First-principles data

At the transition-state theory on optB88-vdW//r2SCAN+rVV10 (no better than guessing on published processes) level, the initial uptake of tris(dimethylamino)silane after the inhibitor aniline (100 Pa; a full layer wherever it stays) on bare W(110) surface relative to amorphous SiO2 with 4.1 OH nm⁻² (gas-phase precursor at a pressure of 10 Pa) (remark: r2SCAN+rVV10 missed its lab check on sticking probabilities; first steps on ideal surfaces, not a film's selectivity; one patch of a glass that a learned potential made; the slab has a lower form; this approach missed its lab check on selectivity; uptake on W(110) is rough) shows a log10 of the uptake rate ratio of W(110) to SiO2 at 150 °C of -4.6, a log10 of the uptake rate ratio of W(110) to SiO2 at 250 °C of -4.3 and a log10 of the uptake rate ratio of W(110) to SiO2 at 350 °C of -3.7.

According to DFT (PBEsol), Be and Sn co-doped wurtzite GaN (25% and 25% of cation sites, respectively) (0 GPa, Ga24Be12Sn12N48 quasirandom supercell, single configuration) (remark: not checked against measurements) has an a-axis lattice parameter of 3.177 Å and a lattice parameter c of 5.145 Å.

According to transition-state theory on r2SCAN+rVV10, the reaction O-H* + Mo(NtBu)2(NMe2)2 → O-Mo(NtBu)(NHtBu)(NMe2)2* (Mo(NtBu)2(NMe2)2 = bis(tert-butylimido)bis(dimethylamido)molybdenum) on a-WO3 surface (4.1 OH nm⁻²) representing the native oxide of tungsten (10 Pa gas pressure, 1.46 nm² cell) (remark: this method missed its lab check on sticking probabilities; no saddle was found; one patch of a glass that a learned potential made; the product can fall back, so it assumes a further step that takes 1 s; with estimated vibrations) has a log10 of the net rate per site in s⁻¹ at 150 °C, ignoring competing reactions of 4.0, a log10 of the net rate per site in s⁻¹ at 250 °C, ignoring competing reactions of 0.2, a log10 of the net rate per site in s⁻¹ at 350 °C, ignoring competing reactions of -2.7 and a log10 of the net rate per site in s⁻¹ at 450 °C, ignoring competing reactions of -4.7.

At the detailed balance with unit sticking on r2SCAN+rVV10//rev-vdW-DF2 level, adsorbed Al(CH3)Cl2 on Cu(111) (remark: the same calculation in rev-vdW-DF2 missed its lab check on binding energies) shows a common logarithm of the desorption rate coefficient k_des in s⁻¹ at 200 °C of 0.5, a common logarithm of the desorption rate coefficient k_des in s⁻¹ at 300 °C of 3.2 and a common logarithm of the desorption rate coefficient k_des in s⁻¹ at 400 °C of 5.2.

According to ωB97M-V//ωB97X-D3(BJ), the unimolecular decomposition of SrI2(g) to SrI(g) and I(g) (remark: not checked against measurements) has a D_0 of 3.69 eV.

According to ωB97M-V/C-PCM//B3LYP-D4, the aqueous-phase hydrolysis of the Si-C linkage by H3O⁺ in the Si(OH)2F-CH3 cluster representing a low-κ organosilicate dielectric (associative attack at 1 molar etchant, with 3 more water molecules included explicitly) (remark: this method missed its lab check; probably too high, as the hydronium must stay beside the bond) has a ΔG(separated reactants → reactant complex) at 25 °C of 33.3 kJ/mol, a Gibbs free energy of the first transition state (Si-O bond formation) relative to the separated reactants at 25 °C of 73.0 kJ/mol, a ΔGIM relative to the sum of the isolated reactants (adduct intermediate, T = 25 °C) of 70.4 kJ/mol, a TS2 free energy relative to the reactants at infinite separation (Si-C breaking, transfer of 2 H, T = 25 °C) of 197.9 kJ/mol and a G_rel of the product complex (25 °C, reference: infinitely separated reactants) of -41.3 kJ/mol.

At the transition-state theory on rev-vdW-DF2//r2SCAN+rVV10 level, HfCl4 adsorbed on a full inhibitor layer of (dimethylamino)trimethylsilane (bound by SiMe3(NMe2) + H* → SiC3H9* + C2H7N; 0.7 per nm²) on methylated amorphous SiO2 with 2.8 Si-CH3/nm² and 1.4 OH/nm² (model of SiOCH) (10 Pa gas pressure, 1.45 nm² cell) (remark: not checked against measurements; one patch of a glass that a learned potential made; the slab may have a lower form; with estimated vibrations) shows a log10 of the equilibrium site occupancy (fraction of sites) by the intact molecule at 250 °C, neglecting reactions of -9.5.

According to r2SCAN+rVV10, a shorted capacitor of wurtzite Al0.75Sc0.25N (0001) between Si-ended NiSi2(111) electrodes (8 cation planes thick, ordered alloy with zigzag chains of the rarer cation, fluorite-type NiSi2 strained to fit the film, abrupt single-domain model) (remark: not checked against measurements) has a zero-field OOP polarization of the mid-film geometry (layered-hexagonal ref.) of 116.1 μC/cm², a mid-film electric displacement of 115.9 μC/cm², an out-of-plane lattice strain in the center of the film relative to bulk under the same in-plane strain of -0.1 % and a bulk value of the average out-of-plane cation–anion polar shift of 0.55 Å.

According to r2SCAN + transition-state theory with a kT/h prefactor, a near-interface Ge dangling bond with three Ge back-bonds at GeO2/Ge(001) (0.9 Å into the Ge from interface 1, total charge 0, reaction: Ge-H + HF → Ge-F + H2) (remark: one path at one site in one model; not checked against measurements) has a log10 of the ZPE-corrected forward rate constant in s⁻¹ at 125 °C of -7.0, a log10 of the ZPE-corrected forward rate constant in s⁻¹ at 400 °C of 1.4, a decadic logarithm of the ZPVE-corrected rate constant of the reverse reaction in s⁻¹ at 125 °C of -5.2 and a decadic logarithm of the ZPVE-corrected rate constant of the reverse reaction in s⁻¹ at 400 °C of 2.5.

According to LC-ωPBE-D3(BJ)/SMD//B3LYP-D4 with no outer waters, the aqueous conversion of [Cu(SO4)2(H2O)4]²⁻ (octahedral, doublet, ligand bound by 2 sulfuryl O) to [Cu(SO4)2(H2O)3]²⁻ (square pyramidal, doublet, ligand bound by 2 sulfuryl O) (balanced by liquid water; ligand, in any protonation state: sulfate) (remark: not checked against measurements) has a standard Gibbs energy difference (products − reactants) at 25 °C of -11.0 kJ/mol.

According to HSE06 hybrid DFT, hcp Re (at the r2SCAN equilibrium geometry) (remark: the lattice has imaginary phonons at 295 K in one or more functionals) has a ballistic conductance per unit area across the (0001) plane of 1.48 ×10¹⁵ S/m², a ballistic conductance per unit area across the (10-10) plane of 1.04 ×10¹⁵ S/m², a ballistic conductance per unit area across the (11-20) plane of 1.04 ×10¹⁵ S/m² and a ballistic conductance per unit area across the (10-11) plane of 1.15 ×10¹⁵ S/m².

At the r2SCAN+rVV10 level, the reaction SiH2* → SiH* + H* (decomposition of an adsorbed fragment; the group's H moves to a surface Si atom that is bonded to its site) bridging neighbouring atoms of two dimers in one row (Si and Si) on otherwise clean Si(001)-2×1 under +1.5% in-plane strain (A = 2.44 nm² per surface cell) (remark: a bare dimer is flat rather than buckled in some state; on this stretched face a flat dimer may be lower) shows a zero-point energy difference between transition state and initial state of -0.10 eV.

At the HSE06 on r2SCAN geometries level, an O atom (bonded to 2 In and 1 Ga; to 3 In and 1 Ga without the defect; 2.48 Å from the defect) at an O vacancy (charge +2; the missing O was bonded to 3 In and 1 Ga; nearest metals In at 2.4 Å, In at 2.4 Å, In at 2.7 Å, Ga at 3.0 Å and Ga at 3.5 Å) in amorphous In-Ga-O with In:Ga = 3:1 (remark: such values missed their lab check; a learned potential made the glass; includes a lasting rearrangement of the glass; the sign means little, as η is near 1) shows a ¹⁷O C_Q of 4.85 MHz.

At the PBEsol on HSE06 geometries level, the N-N pair (N_O–N_O) in beta-Ga2O3 (charge +1, spin 1/2, on the O site with 3 Ga at a mean 1.87 Å and the O site with 3 Ga at a mean 1.87 Å, about C2h symmetry, nucleus: Ga with 6 O at 1.93 to 2.08 Å, 3.74 Å from the atom with the most spin, mean of 4 alike) (remark: this charge is never the stable one; the isotropic part lacks core polarization) shows a gallium-69 contact hyperfine constant of -4.60 MHz and a ⁶⁹Ga anisotropic hyperfine parameter b (A∥ = a + 2b) of 0.45 MHz.

At the r2SCAN on PBEsol geometries level, randomly distributed B_Si substitutional defects in WSi2 (I4/mmm, tetragonal) (defect-to-lattice-site ratio 12.2:100, corresponding to 18% of the silicon positions) shows a density of states at the Fermi level of 0.26 states/(eV atom).

At the r2SCAN+rVV10 level, a single Cu adatom on Co(0001) with 0.25 ML Mo substituted into the top layer (remark: not checked against measurements; the added element's arrangement is assumed) shows a hopping diffusion barrier E_hop along the lowest-barrier direction of 0.352 eV.

At the DFT (PBEsol) level, a single Ir adatom on Mo(110) under 1.5% of biaxial tension (remark: not checked against measurements) shows a hopping diffusion barrier E_hop along the lowest-barrier direction of 0.794 eV.

According to r2SCAN-D4/SMD//B3LYP-D4 with no outer waters, the aqueous conversion of [Cu(C3H4N2)(OH)(H2O)3]⁺ (square pyramidal, doublet, ligand bound by 1 ring N, protonated at ring N) to [Cu(C3H4N2)(OH)(H2O)2]⁺ (square planar, doublet, ligand bound by 1 ring N, protonated at ring N) (balanced by liquid water; ligand, in any protonation state: pyrazole) (remark: not checked against measurements) has a standard Gibbs energy difference (products − reactants) at 25 °C of 6.3 kJ/mol.

At the r2SCAN meta-GGA level, Ge at the Si position in CoSi2 (Fm-3m, cubic) shows a defect relaxation volume (192-site supercell) of 2.9 Å³, a separation between the defect atom and its nearest Co neighbour of 2.34 Å and a QTAIM charge of the Ge defect atom of 0.20 e.

According to PBE0-D3(BJ)//ωB97X-D3(BJ), gas-phase negative ion formation via e⁻ + NbOBr2 → NbBr2⁻ + O (remark: not checked against measurements; a ground state's spin is unsure) has a thermodynamic threshold energy at 0 K of 5.44 eV.

According to transition-state theory with Eckart tunneling on ωB97M-V//ωB97X-D3(BJ), the gas-phase ligand exchange Pt(MeCp)(CH3)3 + Si2H6 → PtH(MeCp)(CH3)2 + CH3SiH2SiH3 (remark: not checked against measurements; part of the path wasn't followed, so the barrier may be higher) has a log10 of the ratio of reaction rate to collision rate at 100 °C in the high-pressure limit of -26.1, a log10 of the ratio of reaction rate to collision rate at 200 °C in the high-pressure limit of -21.9, a log10 of the ratio of reaction rate to collision rate at 300 °C in the high-pressure limit of -19.1 and a log10 of the ratio of reaction rate to collision rate at 400 °C in the high-pressure limit of -17.1.

According to LDA on r2SCAN+rVV10 geometries, a free-standing (100) film of 6 cation layers cut from antipolar orthorhombic (Pbca) Hf0.5Zr0.5O2 (indexed on a 10.0 × 5.2 × 5.1 Å cell, Hf and Zr in alternate planes, with 4 H2O taken up on each face per 27 Å² cell) (remark: not checked against measurements) has an E_form from bulk monoclinic P21/c and free molecular H2O at 0 K of -467.1 meV per cation and an energy of the uncleaved crystal above the bulk monoclinic phase (space group P21/c) of 26.8 meV per cation.

According to r2SCAN+rVV10, GaCl3 adsorbed on bare amorphous InGaZnO4 (coverage 0.86 per nm², intact) (remark: not checked against measurements; partly dissociated, with a bond stretched by over 18%; one small patch, and a learned potential made the glass; counts from the monomer, though the vapour can be largely dimers) has an adsorption energy E_ads (negative = exothermic) of -3.21 eV.

According to LAK on r2SCAN geometries, an O atom (bonded to 1 Ga and 2 Zn; 1.67 Å from the defect) at interstitial H (charge -1; as a hydroxyl; nearest metals Zn at 2.4 Å, In at 2.6 Å, Zn at 2.6 Å, In at 2.7 Å and Zn at 2.9 Å) in amorphous InGaZnO_x (In/Ga/Zn molar ratio 5/1/3) (remark: such values missed their lab check; a learned potential made the glass; it may ionize in a larger cell; metals trap two of the electrons, and in HSE06 such forms are almost never as stable as charge +1; includes a lasting rearrangement of the glass) has a ¹⁷O C_Q of 3.67 MHz.